Calculated properties

## GaN, Mn–F defect pair (Mn<sub>Ga</sub>–F<sub>i</sub>), charge -1, spin 2, about Cs symmetry, nucleus: Mn with 1 F at 1.82 Å and 4 N at 1.95 to 2.08 Å, part of the defect and with the most spin
PBEsol on HSE06 geometries results
net spin on the atom (in its Voronoi cell): 3.545 electrons

## Si, Al–Au defect pair (Al<sub>Si</sub>–Au<sub>Si</sub>), charge 0, spin 1, about C3v symmetry, nucleus: Si with 3 Si at 2.34 to 2.37 Å and 1 Al at 2.43 Å, 4.05 Å from the atom with the most spin, mean of 3 alike
PBEsol on HSE06 geometries results
remark: the ground state is unsure
net spin on the atom (in its Voronoi cell): 0.037 electrons

## 4H-SiC (space group P63mc), Ru on Si's site, 4H polytype, charge +1, spin 1/2, on the hexagonal site of Si, about C1 symmetry, nucleus: Si with 4 C at 1.87 to 1.92 Å, 3.1 Å from the atom with the most spin
PBEsol on HSE06 geometries results
remark: sensitive to the k-mesh
net spin on the atom (in its Voronoi cell): 0.018 electrons

## monoclinic ZrO<sub>2</sub> (space group #14), F–N defect pair (F<sub>O</sub>–N<sub>O</sub>), charge -1, spin 1/2, on the O site with 4 Zr at a mean 2.21 Å and the O site with 3 Zr at a mean 2.09 Å, about C1 symmetry, nucleus: Zr with 7 O at 2.05 to 2.30 Å, 3.3 Å from the atom with the most spin
DD-PBE0 on HSE06 geometries results
net spin on the atom (in its Voronoi cell): 0.066 electrons

## ordered Hf<sub>0.5</sub>Zr<sub>0.5</sub>O<sub>2</sub> (space group #7), W atom occupying a Hf lattice site (W<sub>Hf</sub>), polar orthorhombic phase, Hf and Zr in alternate (001) planes, charge -1, spin 3/2, about C1 symmetry, nucleus: Zr with 7 O at 2.05 to 2.29 Å, 3.42 Å from the atom with the most spin
PBEsol on HSE06 geometries results
net spin on the atom (in its Voronoi cell): 0.025 electrons

## zinc-blende GaP (space group F-43m), Mg on Ga's site next to Mg on Ga's site, charge -1, spin 1/2, about C2v symmetry, nucleus: P with 3 Ga at 2.33 to 2.35 Å and 1 Mg at 2.48 Å, 3.89 Å from the atom with the most spin, mean of 2 alike
DD-PBE0 on HSE06 geometries results
remark: probably depends on the cell's size
net spin on the atom (in its Voronoi cell): 0.083 electrons

## monoclinic HfO<sub>2</sub> (space group #14), S–S defect pair (S<sub>O</sub>–S<sub>O</sub>), charge -1, spin 1/2, on the O site with 3 Hf at a mean 2.08 Å and the O site with 3 Hf at a mean 2.08 Å, about C1 symmetry, nucleus: Hf with 7 O at 2.04 to 2.20 Å, 4.02 Å from the atom with the most spin
DD-PBE0 on HSE06 geometries results
net spin on the atom (in its Voronoi cell): 0.017 electrons

## GaAs, vanadium atom occupying a Ga lattice site, charge -1, spin 3/2, about C3v symmetry, nucleus: Ga with 4 As at 2.44 to 2.47 Å, 3.98 Å from the atom with the most spin, mean of 6 alike
PBEsol on HSE06 geometries results
net spin on the atom (in its Voronoi cell): 0.012 electrons

## cubic Y<sub>2</sub>O<sub>3</sub> (space group #206), Hf–O defect pair (Hf<sub>Y</sub>–O<sub>i</sub>), charge 0, spin 1/2, on the Y site with 6 O at a mean 2.28 Å, about C1 symmetry, nucleus: Y with 6 O at 2.25 to 2.30 Å, 4.15 Å from the atom with the most spin
PBEsol on HSE06 geometries results
remark: this charge is never the stable one
net spin on the atom (in its Voronoi cell): 0.006 electrons

## A-type La<sub>2</sub>O<sub>3</sub>, Zn atom occupying a La lattice site (Zn<sub>La</sub>), charge +1, spin 1, about Cs symmetry, nucleus: La with 7 O at 2.34 to 2.79 Å, 2.79 Å from the atom with the most spin, mean of 2 alike
r2SCAN on HSE06 geometries results
remark: a lower, rearranged state exists
net spin on the atom (in its Voronoi cell): -0.006 electrons

## beta-Ga2O3 (space group C2/m), K on Ga's site, charge +1, spin 3/2, on the Ga site with 4 O at a mean 1.84 Å, about C1 symmetry, nucleus: O with 2 Ga at 1.86 to 1.88 Å and 1 K at 2.31 Å, 3.84 Å from the atom with the most spin
r2SCAN on HSE06 geometries results
remark: a lower, rearranged state exists
net spin on the atom (in its Voronoi cell): 0.646 electrons

## zinc-blende SiGe (space group F-43m), interstitial Mn, an ordered alloy, charge +2, spin 5/2, about Td symmetry, nucleus: Mn with 4 Si at 2.51 to 2.52 Å and 6 Ge at 2.83 Å, part of the defect and with the most spin
DD-PBE0 on HSE06 geometries results
net spin on the atom (in its Voronoi cell): 3.888 electrons